{"formula": "CsKMoF₆", "sg": "F4̄3m", "case": "uniaxial strain ∥ [111]: +2.4%", "xc": "LDA", "density of states N(E) averaged over approximately EF ± 0.2 eV [states/eV per atom]": 0.815, "near-EF spin polarization [%]": 100, "maximum local spin moment [μ_B]": 1.601, "strain-induced change in total energy [meV per atom]": 0.303, "uniaxial stress σ (positive in tension) [GPa]": 0.392}